| formula | symmetry | case | measured | method | remark | calculated band gap [eV] |
|---|---|---|---|---|---|---|
| SiGe | Cm | (010) surface, 3.9 Å film, hydrogen-capped | Si0.5Ge0.5 (alloy, amorphous): optical gap = 1.43 eV (film, hydrogenated a-Si,Ge:H, about 50 at.% Ge, magnetron sputtered, Tauc plot) | LDA | - | 2.06 |
| germanium(II) sulfide | R3m | (11-20) surface, 11.3 Å film | bulk GeS (B16, Pnma): band gap = 1.77 eV | LDA | - | 0.84 |
| Ru-Ni compound Ru4Ni3 | C2/m | (001) surface, 22.8 Å film | - | PBEsol | - | 0.00 |
| Sc-In-Al compound ScInAl | - | slab model of the (11-20) surface, about 14 Å thick | - | HISS | - | 0.00 |
| hafnium titanium nitride (Hf2TiN) | Immm | - | - | PBEsol | - | 0.00 |
| lanthanum cobalt carbide (LaCoC) | P21/c | (010) surface, 9.3 Å film | - | HSE06 | - | 0.00 |
| Mg-La-Al compound MgLa3Al2 | P4/mmm | (110) surface, 10.6 Å film | - | WC | - | 0.00 |
| dilithium sulfide | Pnma | - | - | HISS | - | 5.45 |
| nickel antimonide (Ni3Sb) | I4/mmm | (100) surface, 9.2 Å film | - | PBEsol | - | 0.00 |
| Sr-Ca-Mg compound Sr2CaMg3 | P4/mmm | (110) surface, 11.5 Å film | - | PBEsol | - | 0.00 |
| W-Mo compound W6Mo | I4/mmm | (101) surface, 9.4 Å film | - | PBEsol | - | 0.00 |
| manganese niobium sulfide (MnNb2S6) | C2/m | - | - | HSE06 | not the ground state | 0.00 |
| radium strontium sulfide (RaSr2S3) | P-3m1 | (10-10) surface, 11.3 Å film | - | HISS | - | 1.63 |
| cesium rhodium selenide (CsRhSe2) | R3m | (11-20) surface, 7.8 Å film | - | HSE06 | - | 1.34 |
| CuAg3Zn2Sn2S8 | P1 | - | - | revM06 | - | 2.64 |
| Ca3Sr3As4P2 | P-62m | - | - | LDA | - | 0.00 |
| CsNaZnS2 | - | (001) film, about 8 Å thick (on the ordered crystal's own axes), with Se for the outermost S | - | HSEsol | - | 2.85 |
| Ta-Cu compound Ta5Cu | C2/m | (110) surface, 12.8 Å film | - | optB88-vdW | - | 0.00 |
| ThCr2Si2-type Co2SrSi2 | I4/mmm | (100) surface, 3.9 Å film | - | mBEEF | - | 0.00 |
| tin cadmium selenide (Sn5CdSe6) | C2/m | - | - | HSE06 | - | 0.37 |
| WMoS3Te | Pm | sheet, 1 layer | - | HSE06+D3 | - | 1.98 |
| AlInB4SbAs5 | Cm | - | - | r2SCAN | - | 0.00 |
| zirconium copper silicide (ZrCu2Si2) | Fmmm | - | - | HSE06 | - | 0.00 |
| Sn4BiP2 | C2/m | - | - | PBEsol+D3(BJ) | - | 0.00 |